First-principles data

Calculations on Sc2Se3 (R-3c) with HSE06 hybrid DFT yield a calculated band gap of 2.0 eV. In experiments on Sc2Se3 (Fddd), the band gap is 2.13 eV. With DFT (PBEsol), we obtain for ZrFe4Au (#216) (-1.5% (001) biaxial strain) a calculated band gap of 0.0 eV. With DD-r2SCANH, we obtain for NaLaTiO4 (#129) a calculated band gap of 5.2 eV. With HSE06 hybrid DFT, we obtain for K2RbBiF6 (#146) (+2% (11-20) biaxial strain) a calculated band gap of 6.3 eV. Calculations on NaLuO2 (#160) (at the lattice parameters of NaScO2) with DFT (PBEsol) (remark: doubtful: two programs disagree under PBEsol) yield a calculated band gap of 3.8 eV. Calculations on AuFeI4 (#82) with HSE06 hybrid DFT (remark: not the ground state) yield a calculated band gap of 1.3 eV. With GW (G0W0 from r2SCAN), we obtain for Sb4Se4BrCl3 (P3m1) a calculated band gap of 1.6 eV. With HSEsol, we obtain for MgCdZnTe3 (#8) a calculated band gap of 2.1 eV. With SCAN+rVV10, we obtain for CsBaSrO6I (#146) a calculated band gap of 2.8 eV. With HSE06 hybrid DFT, we obtain for Mg3BN3 (P4/mmm) (+2% biaxial strain in the (001) plane, other dimensions held) a calculated band gap of 1.1 eV. Calculations on Na2Cu2SSe (#38) with HSE06 hybrid DFT yield a calculated band gap of 1.8 eV. With HSE06 hybrid DFT, we obtain for Li2AgBiBr6 (#146) (under biaxial strain of +3% in the (0001) plane, other dimensions fixed) a calculated band gap of 3.6 eV. With HSE06 hybrid DFT, we obtain for Cs2Pb2O3 (#199) a calculated band gap of 2.5 eV. Calculations on TlSnI3 (#148) with MVS yield a calculated band gap of 2.4 eV. With optB88-vdW, we obtain for InGa3AlAs5 (#44) a calculated band gap of 0.3 eV. With HSE06 hybrid DFT, we obtain for LiNbSeO6 (#146) (at the lattice parameters of LiNbTeO6) a calculated band gap of 2.6 eV. With HSE12s, we obtain for Hf2RhNiCu2Al2 (#115) a calculated band gap of 0.0 eV. With HSE06 hybrid DFT, we obtain for PbCd3Se2Te2 (#38) a calculated band gap of 1.6 eV. With LDA (VWN), we obtain for NbWTe4 (#10) a calculated band gap of 0.0 eV. Calculations on Pb2SiS4 (#11) with HSE06 hybrid DFT yield a calculated band gap of 2.6 eV. With HISS, we obtain for Mg4NiRh (#65) a calculated band gap of 0.0 eV. With r2SCAN0, we obtain for LiZnPO4 (I-4) a calculated band gap of 7.3 eV. Calculations on Zn3ScS4 (#65) with r2SCAN meta-GGA yield a calculated band gap of 0.0 eV. With HLE16, we obtain for Li2Sr2PAs (#187) a calculated band gap of 1.9 eV.